{"compound": "cubic Mo4GaTe4Se4", "space_group": "F-43m", "system": "+1.5% equibiaxial strain in (001), other strain components zero", "method": "PBEsol", "DOS near E_F (about ±0.4 eV) [states/eV per atom]": 0.597, "strain energy per atom [meV per atom]": 4.194, "half-trace of the in-plane stress tensor (compression negative) [GPa]": 2.131}
{"compound": "Ir7Al", "space_group": "Fm-3m", "method": "r²SCAN", "ΔE_f [eV/atom]": -0.25}
{"compound": "cubic Ir7Sn", "space_group": "Fm-3m", "system": "uniaxial strain ε = +2.4% along [110]", "method": "revTPSS", "average volume per atom [Å³ per atom]": 14.8}
{"compound": "tetragonal CrPd9Ag2", "space_group": "P4/mmm", "system": "antiferromagnetic order between adjacent (110) planes", "method": "PBEsol", "remark": "doubtful", "net magnetization [μB/atom]": 0.00}
{"compound": "CaInSbSe", "space_group": "R3m", "method": "PBEsol", "ΔE_f [eV/atom]": -0.81}
{"compound": "tetragonal BaPtPb3", "space_group": "I4mm", "method": "BEEF-vdW", "average volume per atom [Å³ per atom]": 32.0}
{"compound": "WN", "space_group": "I41md", "method": "r²SCAN", "theoretical energy gap [eV]": 0.00}
{"compound": "tetragonal scheelite BiVO4", "method": "r²SCAN", "hole effective mass (harmonic mean over directions) [m0]": 1.173}
{"compound": "tetragonal Cs2AlH5", "space_group": "P4/mmm", "method": "PBEsol", "remark": "without LO-TO splitting", "highest optical phonon frequency at Γ [cm-1]": 1468}
{"compound": "orthorhombic Cs2TlBr3", "space_group": "Immm", "method": "RS-DDH", "theoretical lowest direct bandgap [eV]": 5.711}
{"compound": "tetragonal CrCo2PdN", "space_group": "P4/mmm", "method": "M06-SX", "theoretical energy gap [eV]": 0.00}
{"compound": "cubic HfPo", "space_group": "F-43m", "method": "r²SCAN", "DOS near E_F (about ±0.2 eV) [states/eV per atom]": 1.924, "E − E(NiAs-type) [meV per atom]": 793.6}